r2SCAN predicts that the fcc Rh(111) / 4 atomic planes of CsCl-type NiAl(110) / fcc Rh(111) junction (listed from the bottom up, matched at 13:7:13 surface cells, strained by up to 1%, close-packed rows parallel, the two leads twinned) (remark: an idealized interface) has a net Bader charge per area of the lower Rh of -6.8 e/nm², a net Bader charge per area of the NiAl of 13.5 e/nm² and a net Bader charge per area of the upper Rh of -6.8 e/nm².

r2SCAN+rVV10 predicts that the fcc Rh(111) / one sheet of graphene / fcc Rh(111) junction (listed from the bottom up, matched at 13:16:13 surface cells, strained by up to 0.8%, each crystal's close-packed rows turned from the last one's by 14° then 14°, the two leads aligned, taking the sheet's zigzag rows) (remark: an idealized interface; a layer is distorted or partly rebuilt) has a net Bader charge per area of the lower Rh of 0.9 e/nm², a net Bader charge per area of the graphene of -1.9 e/nm² and a net Bader charge per area of the upper Rh of 0.9 e/nm².